Calculated properties

Crystal; Symmetry; Functional; Result
Al3AuRh2Zr3; No. 189; DFT (r2SCAN); "zz component of the Au electric-field-gradient tensor in its principal axis system 26.5 ×10²¹ V/m²; asymmetry parameter η of the Au EFG tensor 0.00; size of the Au NMR quadrupolar coupling CQ 350 MHz; highest NQR transition frequency for Au 175 MHz"
Ir6CoMn; No. 123; DFT (r2SCAN); zz component of the Co electric-field-gradient tensor in its principal axis system -0.31 ×10²¹ V/m²
Ga2Ba5N4; No. 64; r²SCAN+rVV10; "zz component of the Ga electric-field-gradient tensor in its principal axis system 14.1 ×10²¹ V/m²; asymmetry parameter η of the Ga EFG tensor 0.60; size of the Ga NMR quadrupolar coupling CQ 58.2 MHz; highest NQR transition frequency for Ga 30.8 MHz"
Zn4Pt4Mg5; No. 87; DFT (r2SCAN); "zz component of the Pt electric-field-gradient tensor in its principal axis system 8.83 ×10²¹ V/m²; asymmetry parameter η of the Pt EFG tensor 0.86"
Ce2IrIn8; P4/mmm; DFT (r2SCAN); "zz component of the Ir electric-field-gradient tensor in its principal axis system -1.39 ×10²¹ V/m²; asymmetry parameter η of the Ir EFG tensor 0.00; size of the Ir NMR quadrupolar coupling CQ 27.5 MHz; highest NQR transition frequency for Ir 13.7 MHz"
Pt2AuZn8; Immm; DFT (r2SCAN); "zz component of the Au electric-field-gradient tensor in its principal axis system -8.72 ×10²¹ V/m²; asymmetry parameter η of the Au EFG tensor 0.41; size of the Au NMR quadrupolar coupling CQ 115 MHz; highest NQR transition frequency for Au 59.3 MHz"
Au4MgCa; No. 191; DFT (r2SCAN); "zz component of the Au electric-field-gradient tensor in its principal axis system 20.6 ×10²¹ V/m²; asymmetry parameter η of the Au EFG tensor 0.00"
PtZrCa; No. 129; DFT (r2SCAN); "zz component of the Pt electric-field-gradient tensor in its principal axis system -16.7 ×10²¹ V/m²; asymmetry parameter η of the Pt EFG tensor 0.00"
Au2Os2Th5; No. 64; DFT (r2SCAN); "zz component of the Os electric-field-gradient tensor in its principal axis system 10.1 ×10²¹ V/m²; asymmetry parameter η of the Os EFG tensor 0.54; size of the Os NMR quadrupolar coupling CQ 210 MHz; highest NQR transition frequency for Os 110 MHz; zz component of the Au electric-field-gradient tensor in its principal axis system -11.4 ×10²¹ V/m²; asymmetry parameter η of the Au EFG tensor 0.99"
IrGdBa3O6; No. 167; DFT (r2SCAN); "zz component of the Ir electric-field-gradient tensor in its principal axis system 4.44 ×10²¹ V/m²; asymmetry parameter η of the Ir EFG tensor 0.00; size of the Ir NMR quadrupolar coupling CQ 87.6 MHz; highest NQR transition frequency for Ir 43.8 MHz"
HgRb2Se2; No. 72; r²SCAN+rVV10; "zz component of the Hg electric-field-gradient tensor in its principal axis system -4.12 ×10²¹ V/m²; asymmetry parameter η of the Hg EFG tensor 0.69"
Bi12Pt4La; No. 204; r²SCAN+rVV10; "zz component of the Pt electric-field-gradient tensor in its principal axis system 2.45 ×10²¹ V/m²; asymmetry parameter η of the Pt EFG tensor 0.00"
IrRh2Mg8; No. 12; DFT (r2SCAN); "zz component of the Ir electric-field-gradient tensor in its principal axis system -10.5 ×10²¹ V/m²; asymmetry parameter η of the Ir EFG tensor 0.24; size of the Ir NMR quadrupolar coupling CQ 207 MHz; highest NQR transition frequency for Ir 104 MHz"
C14H20ClIrN2S; No. 2; r²SCAN+rVV10; "zz component of the Ir electric-field-gradient tensor in its principal axis system 35.0 ×10²¹ V/m²; asymmetry parameter η of the Ir EFG tensor 0.65; size of the Ir NMR quadrupolar coupling CQ 690 MHz; highest NQR transition frequency for Ir 369 MHz"
Ti6Rh5Au; Immm; DFT (r2SCAN); "zz component of the Au electric-field-gradient tensor in its principal axis system 8.01 ×10²¹ V/m²; asymmetry parameter η of the Au EFG tensor 0.15; size of the Au NMR quadrupolar coupling CQ 106 MHz; highest NQR transition frequency for Au 53.2 MHz"
Y3Ir2PdSn3; P-62m; DFT (r2SCAN); "zz component of the Ir electric-field-gradient tensor in its principal axis system 43.0 ×10²¹ V/m²; asymmetry parameter η of the Ir EFG tensor 0.00; size of the Ir NMR quadrupolar coupling CQ 848 MHz; highest NQR transition frequency for Ir 424 MHz"